Calculated properties

Compound  Space group  System  Theory  Remark  Result
O dangling bond (backed by one Al and one H) near the interface of amorphous Al2O3 on monolayer WSe2  -  0.9 Å into the amorphous Al2O3 from interface 2, total charge 0, reaction: O-H + H′2 → O-H′ + HH′  HISS  one path at one site in one model; an end point may not be fully relaxed; more than one step, with one saddle converged; not checked against measurements  transition-state energy E_TS referenced to the isolated neutral passivated dangling bond and H2(g) 2.27 eV
OH on (1×1)-H/Co(0001), H at fcc sites  -  not dissociated, surface concentration 1.19E14 cm-2  RPBE  not checked against measurements; at best metastable, as a reacted form is lower in r2SCAN+rVV10; a bond of the surface opens  energy of adsorption, negative when adsorption is favorable -1.55 eV
adsorbed W monomer on a pseudomorphic Cu double layer on Ru(0001)  -  -  transition-state theory on PBEsol  not checked against measurements; the adatom is metastable, as it's lower once it enters or rearranges the surface; it's partly embedded in the top layer; functionals disagree on its spin; the added element's arrangement is assumed; the prefactor is assumed, and may be tenfold off  site-exchange rate per path with a top-layer atom, 25 °C 2.9e+10 s⁻¹; site-exchange rate per path with a top-layer atom, 100 °C 1.1e+11 s⁻¹; site-exchange rate per path with a top-layer atom, 250 °C 5.1e+11 s⁻¹
a-Ga-Zn-O (cation ratio Ga:Zn = 5:1)  -  Ga atom (bonded to 4 O; 3.75 Å from the defect) at an O vacancy holding two H (charge 0; as two H on metals; the missing O was bonded to 3 Ga; nearest metals Ga at 1.8 Å, Ga at 2.1 Å, Ga at 2.2 Å, Ga at 3.1 Å and Zn at 3.4 Å)  DFT-r2SCAN  not checked against measurements; a learned potential made the glass; with the core hole its sign may differ  Ga 1s binding energy shift without final-state effects, relative to the Ga average in the defect-free film 0.03 eV; initial-state Ga 1s core-level binding energy shift relative to the same atom in the defect-free structure 0.04 eV
baddeleyite-type HfO2  -  point defect Pd(Hf), charge -1, spin 1/2, about C1 symmetry, nucleus: Pd with 6 O at 1.97 to 2.24 Å, part of the defect and with the most spin  DD-PBE0 on HSE06 geometries  transition-metal guests' couplings missed their lab check; the orbital term is left out, and may be large  ¹⁰⁵Pd axial hyperfine constant b (with A∥ = a + 2b) -38.0 MHz
Si–C bond cleavage in the SiC or SiCO cluster model SiF3-CH2SiH3 by NH2O⁻ in aqueous solution  -  explicit solvation by 3 further H2O, 1 mol dm⁻³ etchant, by an associative mechanism  r2SCAN-D4/SMD//B3LYP-D4  this method missed its lab check  free energy of activation ΔG_act (25 °C, max. rise from reactants or any prior minimum, even off-path) 123.1 kJ mol⁻¹; base-10 logarithm of the per-bond Eyring rate in s⁻¹ at 25 °C and an etchant concentration of 1 mol L⁻¹ -8.8
ZnO  P6_3mc  zinc vacancy at the mixed (a+c) threading dislocation, Burgers vector b = 1/3⟨11-23⟩, ξ ∥ [0001], glide plane (1-100), most stable core structure found, defect spacing of 10.4 Å along the dislocation line  dielectric-dependent r2SCAN hybrid on r2SCAN geometries  the same calculation in r2SCAN missed its lab check in Si; may not be converged with the cell's size  defect–dislocation interaction energy at E_F = E_g/2 above the VBM, attraction counted as positive, charge 0 at the core and -2 in bulk 2.86 eV
As_Al substitutional defect near the Al2O3/In0.5Ga0.5As(001) interface (cation-terminated In0.5Ga0.5As face)  -  2.1 Å into the amorphous Al2O3 from interface 1, the upper cation-terminated (001) face of In0.5Ga0.5As against Al2O3, at a site bonded to 6 O  DFT-HSE06  one site in one model; this method missed its lab check  one third of the trace of the 75As hyperfine tensor A, atom with the most spin, charge state +1 6324.7 MHz
HfZrO4  Pc  N on O's site next to W on Hf's site, polar orthorhombic phase, Hf and Zr in alternate (001) planes, charge 0, spin 1/2, on the O site with 2 Hf and 1 Zr at a mean 2.11 Å, about C1 symmetry, nucleus: Zr with 7 O at 2.04 to 2.28 Å, 3.4 Å from the atom with the most spin  DD-PBE0 on HSE06 geometries  hardly checked against measurements for such a metal; the isotropic part is numerically unsure by about 3 MHz; the isotropic part lacks core polarization  isotropic hyperfine parameter a for zirconium-91 -17.0 MHz
CoAl  Pm-3m  under [111] uniaxial compressive stress  DFT-PBEsol  past the first instability in r2SCAN  compressive Cauchy stress at a compressive strain of 30% 410.1 GPa
bare hexagonal La2O3(0001)  -  surface O atom (bonded to 3 La, and to C of the adsorbate; 0.4 Å above the adsorbate-free surface's top heavy atom) beside intact adsorbed acetylacetone (enol), coverage 0.83 per nm²  PBEsol ΔSCF on r2SCAN+rVV10 geometries  its lab check passed, but had no case like this; the substrate's O line converged slowly; at best metastable, as a reacted form is lower; a little less sure, as it converged slowly  O 1s core-level shift with respect to the substrate line 1.91 eV
reaction Hf(cyclo[CCHCHCHCH])CpCl2* → HfCpCl2* + cyclo[CCHCHCHCH]* on Si-terminated HfSi(210) (axes b < c < a)  -  -  harmonic transition-state theory on rev-vdW-DF2  this method missed its lab check on barriers; no saddle was found on the path  log₁₀(k_−1/s⁻¹), reverse step, per site with θ = 1 for each reacting adsorbate, T = 300 °C 1.5
uncovered GaN(10-10) surface  -  reaction NH3 → NH2* + H* (dissociative adsorption), 0.99 nm² surface cell  r2SCAN+rVV10  -  change in activation energy on including ZPE, with the adsorbed state as the initial state -0.14 eV; zero-point vibrational energy (ZPVE) correction to the TS energy, relative to the separated reactants -0.02 eV; ZPE shift of the initial-state adsorption energy (before reaction) 0.12 eV; change in the product's energy relative to the separated reactants on including ZPE 0.06 eV
amorphous SiOCN with 11 at.% H (Si40O40N18C10H14 model)  -  reaction Si-C + CH3OH → Si-OCH3 + H-C of one molecule with one Si-C bond, at one 1.98 Å bond picked for a low transition state and for a low product, with the attacked Si bonded to 2 O, 1 N and 1 C, and the leaving C to 2 H and 2 Si at angles of 97°, 109° and 140° to the bond, in the product  r2SCAN+rVV10  the glass is a bond-switching model  q_Bader(attacked Si) 3.23 e; Bader effective charge of the departing C atom -0.80 e; Bader charge of the molecule-derived O -1.40 e; Bader charge of the transferred hydrogen 0.08 e
Al  Fm-3m  point defect Ru(Al)  DFT-r2SCAN  -  Ru magnetic moment 0 Bohr magnetons; relaxation volume -8.3 Å^3; shortest Ru-Al interatomic distance 2.76 Å
amorphous In-Ga-Zn oxide (In:Ga:Zn = 2:3:1)  -  O atom (bonded to 2 In, 1 Ga and 1 Zn; 3.77 Å from the defect) at interstitial H (charge -1; as H on metal; nearest metals Ga at 1.7 Å, In at 2.2 Å, Ga at 2.8 Å, Zn at 2.9 Å and In at 3.0 Å)  DFT-r2SCAN  such values missed their lab check; a learned potential made the glass; usually not the lowest form at this charge; includes a lasting rearrangement of the glass  electric quadrupole coupling constant C_Q of the O-17 nucleus -2.47 MHz; asymmetry parameter of the nuclear quadrupole interaction 0.41
SnO2 (tetragonal, P42/mnm) with 3.12% I occupancy of the O site (1.7×10²¹ cm⁻³)  -  neutral-dopant supercell, cell held at the pristine r2SCAN lattice, mirror-only site symmetry, spin-orbit coupling omitted  TASK on r2SCAN geometries  not checked against measurements; the host is distorted throughout the cell; another form is close in energy, and other methods may prefer it  VBM shift upon doping, with host-core alignment -0.220 eV; fraction of spectral weight preserved at the valence band edge 66 %; I character at the top of the valence band 4.5 %; energy shift of the bottom of the conduction band on doping, with the cores of the host atoms lined up -0.033 eV; fraction of spectral weight preserved at the conduction band edge 93 %; proportion of the CBM wavefunction residing on I 3.0 %
a-Ga-Zn-O (cation ratio Ga:Zn = 1:1)  -  Zn atom (neighbours O at 1.97, 2.03 and 2.14 Å; H at 1.55 Å; nearest metal Ga at 2.90 Å; 1.55 Å from the defect) at interstitial H (charge -1; as H on metal; nearest metals Zn at 1.6 Å, Zn at 2.2 Å, Zn at 2.4 Å, Zn at 2.8 Å and Ga at 2.8 Å)  DFT-r2SCAN  not checked against measurements; a learned potential made the glass; usually not the lowest form at this charge; includes a lasting rearrangement of the glass; without the cell's charged background, about 0.2 eV higher per unit of positive charge; with the core hole its sign may differ  Zn 1s binding energy shift without final-state effects, relative to the Zn average in the defect-free film 0.72 eV; initial-state Zn 1s core-level binding energy shift relative to the same atom in the defect-free structure 0.46 eV
Ti5Si3  P6_3/mcm  N diffusing interstitially, slowest diffusion direction, parallel to the (001) plane  r2SCAN + harmonic transition-state theory  not checked against measurements  log₁₀[D(100 °C)/(m² s⁻¹)] -65.9; log₁₀[D(400 °C)/(m² s⁻¹)] -38.9; log₁₀[D(800 °C)/(m² s⁻¹)] -26.4; diffusion E_a (local Arrhenius slope, 400 °C) 4.48 eV; log₁₀[D₀/(m² s⁻¹)] at 400 °C -5.4
CuCl(110) facet  -  top Cu atom (originally bonded to 3 Cl) carrying 2 PEt3, 1.60 nm² surface cell  r2SCAN+rVV10  the whole slab distorted, so it may not be the real surface  Bader charge q of the copper atom 0.31 e; net Bader charge of all ligands 0.43 e; outward displacement of the Cu atom 2.68 Å; shortest Cu-surface bond distance, d_min 2.39 Å; number of remaining Cu–surface bonds 1
SiO2 on 4H-SiC(0001) and (000-1) (model 4)  -  added O atom (bonded to 1 H at 0.96 Å and 1 C at 1.40 Å with an angle of 110°; 0.5 Å into the amorphous SiO2 from the interface at the Si face (0001) of 4H-SiC) at a regular C-C bond with added O (charge 0; 0.5 Å into the 4H-SiC from the interface at the Si face (0001) of 4H-SiC) in a stack  DFT-HSE06  one small model of the interface; a bond of the stack has broken; the named bond stays whole, and another breaks  IAO atomic charge of oxygen in the electronic ground state -0.55 e
α-Al2O3  R-3c  point defect Ir(Al), charge -1, spin 1/2, about C1 symmetry, nucleus: O with 3 Al at 1.77 to 1.89 Å and 1 Ir at 2.20 Å, 2.2 Å from the atom with the most spin  PBEsol on HSE06 geometries  -  isotropic hyperfine parameter a for ¹⁷O -103 MHz; ¹⁷O anisotropic HFCC A_aniso (A∥ = A_iso + 2A_aniso) -17.2 MHz; ¹⁷O quadrupolar coupling constant C_Q 2.06 MHz; spin density integrated over the atom's Voronoi cell 0.113 electrons
the first intermediate in the aqueous cleavage of the Si-Si bond of Si(OH)3-SiH(SiH3)2 (a cluster model of silicon) by HF2⁻  -  3 further explicit waters, etchant at 1 mol/L, associative path; at this point: adduct  ωB97M-V/SMD//B3LYP-D4  -  bond order (Wiberg) of the Si–Si linkage to the departing fragment 0.84; IAO partial charge of the central Si 1.59 e; leaving-silicon IAO charge -0.10 e; Wiberg bond index of the newly formed Si–F bond 0.45
GaAl7N8  Cm  K on Al's site, an ordered alloy, on the 2a site with 4 N neighbours at a mean 1.90 Å, with the pure elements as reservoirs  r2SCAN with HSE06 band edges  a lower state may be missing; not converged with the cell's size; not checked against measurements  formation energy (E_F = E_g/2) 8.29 eV; defect charge state q (E_F at midgap) -2 e
hydroxylated monoclinic ZrO2(001) with 7.5 bridging OH per nm²  -  etch step *Zr + *OH + HF(g) + HF(g) → *Zr-F + HF(g) + H2O(g) (HF turning OH into H2O, with a second HF as the proton's relay), 1.07 nm² surface cell  r2SCAN+rVV10  -  zero-point correction ΔE_ZPE to the adsorption energy of the co-adsorbed reactant pair 0.14 eV; zero-point contribution to ΔE_rxn from separated reactants to separated products 0.01 eV
amorphous InGaZnO_x (In/Ga/Zn molar ratio 2/1/2)  -  O atom (bonded to 2 Ga and 1 Zn; 3.03 Å from the defect) at interstitial H (charge -1; as a hydroxyl; nearest metals Ga at 2.3 Å, Ga at 2.5 Å, Ga at 2.6 Å, Zn at 2.6 Å and In at 2.6 Å)  HSE06 on r2SCAN geometries  such values missed their lab check; a learned potential made the glass; metals trap two of the electrons, and in HSE06 such forms are almost never as stable as charge +1; includes a lasting rearrangement of the glass  electric quadrupole coupling constant C_Q of the O-17 nucleus 5.58 MHz
Mo  Im-3m  substitutional-interstitial W-C pair (W on the Mo site), supercell size: 108 sites  DFT-r2SCAN  not checked against measurements  E_bind for the most energetically favourable geometry found (positive if bound) 0.016 eV
diamond (Fd-3m) with In on 1.56% of the C sites (2.8×10²¹ cm⁻³)  -  periodic array of neutral dopants, at the undoped r2SCAN lattice, no spin-orbit coupling  LAK on r2SCAN geometries  not checked against measurements  net magnetic moment per dopant 0.99 Bohr magnetons; local magnetization on In 0.21 Bohr magnetons; moment carried by the atoms neighbouring indium 0.38 Bohr magnetons
4H-SiC (P63mc) with a substitutional V concentration of 1.3×10²¹/cm³ (2.78% of C lattice sites)  -  ordered neutral dopant array, h-type site with 4 silicon neighbours, undoped r2SCAN cell, mirror (m) site symmetry, no spin-orbit coupling  DFT-r2SCAN  not checked against measurements; another form is close in energy, and other methods may prefer it  VBM shift upon doping, with host-core alignment -0.124 eV; fraction of spectral weight preserved at the valence band edge 82 %; V character at the top of the valence band 0.9 %; VBM exchange splitting ΔE_ex (minority − majority) 0.009 eV; energy shift of the bottom of the conduction band on doping, with the cores of the host atoms lined up -0.052 eV; fraction of spectral weight preserved at the conduction band edge 83 %
a-In-Zn-O (cation ratio In:Zn = 1:3)  -  Zn atom (bonded to 4 O; 3.97 Å from the defect) at interstitial H (charge -1; as H on metal; nearest metals Zn at 1.6 Å, Zn at 1.7 Å, Zn at 2.7 Å, In at 2.9 Å and Zn at 3.2 Å)  HSE06 on r2SCAN geometries  such values missed their lab check; a learned potential made the glass; usually not the lowest form at this charge; includes a lasting rearrangement of the glass  ⁶⁷Zn quadrupolar coupling constant C_Q 15.2 MHz
amorphous form of Ga2O3  -  O atom (bonded to 3 Ga; 2.76 Å from the defect) at an O vacancy (charge +2; the missing O was bonded to 3 Ga; nearest metals Ga at 2.2 Å, Ga at 2.5 Å, Ga at 2.5 Å, Ga at 3.0 Å and Ga at 3.6 Å)  HSE06 on r2SCAN geometries  such values missed their lab check; a learned potential made the glass; the sign means little, as η is near 1  electric quadrupole coupling constant C_Q of the O-17 nucleus -5.81 MHz
O vacancy near the Al2O3/In-terminated InP(001) interface  -  0.1 Å into the amorphous Al2O3 from interface 1, the upper cation-terminated (001) face of InP against Al2O3, at a site bonded to 1 Al + 2 In  DFT-HSE06  one site in one model; a metastable level; includes a wider rearrangement of the stack; not converged with the cell's size; this method missed its lab check  ε(+1/0) − E_VBM, InP 0.22 eV; energy from the +1/0 defect transition level up to the InP CBM 1.10 eV; (+1/0) charge transition level above the VBM of amorphous Al2O3 1.92 eV; energy from the +1/0 transition level up to the amorphous Al2O3 CBM 3.51 eV